DFT results

Within r2SCAN, the (310) facet of MnPd$_{4}$ [I4/m] is found to have a surface energy of 1.73 J/m².